Calculated properties

α-quartz SiO2, F atom occupying an O lattice site neighboring a vacancy on the Si sublattice (FO–VSi), charge +1, C1 symmetry / RPBE at r2SCAN's lattice (remark: further local modes may be missing) / bond length r(F–Si) at the defect centre (72-site cell, one-point Brillouin-zone sampling) 1.589 Å / length of the defect's O-O bond from a single-k-point calculation in a supercell of 72 sites 1.464 Å
Si2H6 on non-crystalline Al2O3 with 7.2 F per nm², coverage 0.90 per nm², intact / r2SCAN+rVV10 (remark: one small patch, and a learned potential made the glass; the surface is metastable, as it has a lower form) / shortest interfacial H-Al bond, adsorbate H to substrate Al 1.96 Å / maximum adsorption-induced Si–H bond length change 0.026 Å / largest change in d(Si–Si) from the free to the adsorbed molecule 0.006 Å
non-crystalline In–Ga–Zn oxide with [In]:[Ga]:[Zn] = 5:1:3, In atom (bonded to 6 O; 3.21 Å from the defect) at interstitial H (charge +1; as a hydroxyl; nearest metals Zn at 2.3 Å, In at 2.6 Å, In at 2.7 Å, In at 2.8 Å and In at 2.9 Å) / HSE06 on r2SCAN geometries (remark: such values missed their lab check, which had only other elements; a learned potential made the glass) / QCC C_Q for In-115 237 MHz
a-TiO2 (4.1 OH/nm²), reaction O-H* + Ru(EtCp)2 → O-Ru(EtCp)* + EtCpH (Ru(EtCp)2 = bis(ethylcyclopentadienyl)ruthenium) at a full inhibitor layer of butanethiol (bound by BuSH + OH* → C4H9S* + H2O; 2.7 per nm²), 1.46 nm² cell, gas at 10 Pa / transition-state theory on optB88-vdW//r2SCAN+rVV10 (remark: not checked against measurements; an unconfirmed saddle; one patch of a glass that a learned potential made; with estimated vibrations) / log10 of the first-order rate constant for reaction of the adsorbed species, in s⁻¹, at 250 °C -9.1
the gas-phase dissociative ionization e⁻ + Ir(hfac) → Ir + hfac⁺ (rearranged) + 2 e⁻, hfac: hexafluoroacetylacetonato / r2SCAN-D4//ωB97X-D3(BJ) (remark: not checked against measurements; includes a large, rough spin-orbit shift) / thermodynamic energy threshold E_thr at 0 K 13.81 eV
gas-phase reaction Mg(vinyl)2 → MgH(vinyl) + C2H2 / PBE0-D3(BJ) (remark: not checked against measurements) / one-step activation enthalpy at 298 K 190.2 kJ mol⁻¹ / ΔS^‡ for one step at 298 K, 1 bar -13 J/(mol K)
hexagonal GaN, Ga antisite on the N site (GaN), net spin 1 μB at charge +3 and 2 μB at charge +2, in a metastable form at charge +2 / HISS (remark: one charge is never the lowest (negative U); such values missed their lab check) / photon energy of vertical emission on electron capture at charge +3, if radiative 1.10 eV / vertical defect-to-conduction-band transition energy, initial charge +2 3.67 eV / E_em^vert (h⁺ capture, initial q = +2) 0.39 eV / vertical optical ionization energy, hole to the valence band, initial charge state +3 2.96 eV
(2×1) Si(100) with F on every dimer atom, one each, etch step (*Ge)2(*GeF)SiF → the surface without it + SiF2(g) (SiF2 leaving, with its neighbour's F; Ge in place of three of the site's Si neighbours), 1.18 nm² cell / HSE06-D3(BJ)//r2SCAN+rVV10 (remark: r2SCAN+rVV10 missed its lab check on desorption; for the first to leave a perfect terrace) / overall reaction energy to the desorbed products 3.17 eV
gas-phase reaction NbCl5(py) → NbCl5 + pyridine, py: pyridine / a collision-limit estimate on r2SCAN-D4//PBE0-D3(BJ) (remark: not checked against measurements) / log10 of an upper bound on the high-pressure rate constant in s⁻¹ at 200 °C 7.2 / log10 of an upper bound on the high-pressure rate constant in s⁻¹ at 300 °C 9.2 / log10 of an upper bound on the high-pressure rate constant in s⁻¹ at 400 °C 10.6
the gas-phase dissociation SiF(OSiH3) → SiF + SiH3O / CCSD(T)//ωB97X-D3(BJ) (remark: not checked against measurements) / ΔE_diss(0 K) 5.74 eV
Ge vacancy near the heterointerface of Si0.5Ge0.5 coherently grown on Si(001), 3.5 Å into the Si0.5Ge0.5 from interface 1, at a site bonded to 2 Ge + 2 Si / HSE06 (remark: one site in one model; this method missed its lab check) / E(-1/-2) − E_V, with E_V of Si0.5Ge0.5 0.42 eV / depth of the (-1/-2) level below the Si0.5Ge0.5 conduction band minimum 0.32 eV / ε(-1/-2) − E_VBM, Si 0.93 eV / depth of the (-1/-2) transition level below the Si conduction band edge 0.20 eV
amorphous InGaZnO4 (cooled at 3 K/ps), O atom (bonded to 1 In and 2 Ga; 3.08 Å from the defect) at an O vacancy (charge 0; the missing O was bonded to 1 In, 1 Ga and 1 Zn; nearest metals In at 1.7 Å, Zn at 2.0 Å, Ga at 2.1 Å, Zn at 2.8 Å and Ga at 3.1 Å) / r2SCAN (remark: not checked against measurements; a learned potential made the glass; it may ionize in a larger cell; with the core hole its sign may differ) / O 1s binding energy shift in the initial-state approximation, relative to the O mean in the pristine film 0.31 eV / O 1s binding energy shift without final-state effects, relative to the same atom in the absence of the defect 0.06 eV
surface reaction WO2(CH3)Cl* + H* ⟶ WO2Cl* + CH4* on the W(110) slab / rev-vdW-DF2 (remark: this method missed its lab check; the saddle is only one stage's, and another may be higher; DFT didn't follow the whole path) / transition-state energy relative to the separately adsorbed reactants 1.33 eV
gaseous WHF, name: fluorohydridotungsten / B2GP-PLYP-D3(BJ)//ωB97X-D3(BJ) (remark: not checked against measurements; spin-contaminated) / EA_v 1.00 eV
gas-phase silylation SiH(N(CH3)2)3 + SiH4 → CH3N(CH3)SiH(SiH3)N(CH3)CH3 + HN(CH3)2 / transition-state theory with Eckart tunneling on PW6B95-D3(BJ)//ωB97X-D3(BJ) (remark: not checked against measurements) / log10 rate constant (cm3 molecule-1 s-1, 100 °C, high-P limit) -38.5 / log10 rate constant (cm3 molecule-1 s-1, 200 °C, high-P limit) -33.2 / log10 rate constant (cm3 molecule-1 s-1, 300 °C, high-P limit) -29.7 / log10 rate constant (cm3 molecule-1 s-1, 400 °C, high-P limit) -27.2
separation of gas-phase P(CF3) into neutral P and CF3 fragments / r2SCAN-D4//ωB97X-D3(BJ) (remark: not checked against measurements) / ΔE_diss(0 K) 2.55 eV